First-principles data

LDA gives Zn substituting for In (site 1 of 2) in ScInAlN3 in P3m1, trigonal (substitution level 1/6) (remark: doubtful: it includes the strain energy of another functional's geometry) an energy of substitution of 0.97 eV. r2SCAN+SOC gives Ga substituting for Ge in La2Ir4GeAs3 in P-4m2, tetragonal (substitution level 1/4) an energy of substitution of 0.00 eV.